Computed values

- breithauptite (NiSb) (P63/mmc): the RPA on formation and cohesion (on r2SCAN's orbitals) formation energy E_f at the RPA level -0.29 eV/atom, cohesive energy in the random-phase approximation 3.79 eV/atom; vs experimental value: formation enthalpy -20 kcal/mol (298 K)
- HfNb2C2 (R-3m): the RPA on formation and cohesion (on r2SCAN's orbitals) formation energy E_f at the RPA level -0.76 eV/atom, cohesive energy in the random-phase approximation 7.66 eV/atom
- CdCr2S4 thiospinel: the RPA on formation and cohesion (on r2SCAN's orbitals) formation energy E_f at the RPA level -0.92 eV/atom, cohesive energy in the random-phase approximation 3.67 eV/atom
- rock-salt ThN (Fm-3m): the RPA on formation and cohesion (on r2SCAN's orbitals) formation energy E_f at the RPA level -1.50 eV/atom; vs experimental value: formation enthalpy -391.2 kJ/mol (298 K)